Computed values

At the LDA level, a sheet of BiInSe3 (remark: doubtful) shows a work function of 6.0 eV.